First-principles data

r2SCAN meta-GGA run on NiAs-type NiS, O interstitial (remark: may include the filling of a band, for that concentration alone, with a doubt in its output, with the framework broken) finished: interstitial oxygen binding energy = -2.77 eV
r2SCAN meta-GGA run on Sr2CuAl7 in P-4m2, No. 115, O interstitial finished: interstitial oxygen binding energy = 4.36 eV, volume change on inserting one O atom = 8.3 Å3, change in total magnetization of the cell upon insertion of one O atom = 0.00 Bohr magnetons
DFT (PBEsol) run on Hf4CN in I41md, No. 109, O interstitial finished: interstitial oxygen binding energy = 4.72 eV, volume change on inserting one O atom = -0.4 Å3, change in total magnetization of the cell upon insertion of one O atom = 0.00 Bohr magnetons
r2SCAN+U run on Ba4Mn3O10 in Cmce, No. 64, O self-interstitial finished: interstitial oxygen binding energy = -0.39 eV, volume change on inserting one O atom = 9.5 Å3, change in total magnetization of the cell upon insertion of one O atom = 0.00 Bohr magnetons, magnitude of the relaxation volume of a single O interstitial = 9.5 Å3
r2SCAN meta-GGA run on Ni7PdSi8 in P-1, No. 2, O interstitial finished: interstitial oxygen binding energy = 0.51 eV, volume change on inserting one O atom = 8.6 Å3, change in total magnetization of the cell upon insertion of one O atom = 0.00 Bohr magnetons
r2SCAN meta-GGA run on L12 MnNi3, O interstitial finished: interstitial oxygen binding energy = 0.59 eV, volume change on inserting one O atom = 9.5 Å3, change in total magnetization of the cell upon insertion of one O atom = 2.4 Bohr magnetons
r2SCAN meta-GGA run on delafossite YCuO2 in R-3m, No. 166, O self-interstitial finished: interstitial oxygen binding energy = 0.82 eV, volume change on inserting one O atom = 3.2 Å3, change in total magnetization of the cell upon insertion of one O atom = 2 Bohr magnetons, magnitude of the relaxation volume of a single O interstitial = 3.21 Å3